Computed values

At the r2SCAN on r2SCAN+rVV10 geometries level, one Ar atom in GeSe in non-crystalline form (at one cell's bottleneck, in a ring of 7 Ge and 6 Se atoms, centred 2.15 Å from the nearest atom of the undisturbed glass, closest contact Ar to Ge 2.80 Å) (remark: not checked against measurements; a learned potential made the glass; bonds of the glass change) shows a barrier to permeation (highest point of the easiest path through the glass, relative to the free gas) of 2.72 eV and a barrier to diffusion (highest point of the easiest path through the glass, relative to the lowest site) of 2.05 eV.
At the r2SCAN on r2SCAN+rVV10 geometries level, one N2 molecule in InGaZnO4 in non-crystalline form (one amorphous cell, at the diffusion path's bottleneck, nearest atom 0.66 Å from its center in the gas-free matrix, minimum penetrant–matrix distance N–Zn 2.24 Å) (remark: not checked against measurements; a learned potential made the glass; bonds of the glass change; one of the path's saddles is unconfirmed, so the barrier may be too low; a lower path may be missing) shows a barrier to permeation (highest point of the easiest path through the glass, relative to the free gas) of 3.98 eV and a barrier to diffusion (highest point of the easiest path through the glass, relative to the lowest site) of 2.47 eV.
According to r2SCAN on r2SCAN+rVV10 geometries, one He atom in Y2Si2O7 in non-crystalline form (at one cell's bottleneck, in a ring of 3 Y, 1 Si and 4 O atoms, centred 1.77 Å from the nearest atom of the undisturbed glass, closest contact He to O 2.12 Å) (remark: not checked against measurements; a learned potential made the glass; bonds of the glass change) has a barrier to permeation (highest point of the easiest path through the glass, relative to the free gas) of 1.01 eV and a barrier to diffusion (highest point of the easiest path through the glass, relative to the lowest site) of 0.91 eV.
At the rev-vdW-DF2 on r2SCAN+rVV10 geometries level, one Ne atom in SnO2 in non-crystalline form (at one cell's bottleneck, in a ring of 4 Sn and 4 O atoms, centred 1.66 Å from the nearest atom of the undisturbed glass, closest contact Ne to O 2.08 Å) (remark: not checked against measurements; a learned potential made the glass; bonds of the glass change) shows a barrier to permeation (highest point of the easiest path through the glass, relative to the free gas) of 3.01 eV and a barrier to diffusion (highest point of the easiest path through the glass, relative to the lowest site) of 2.07 eV.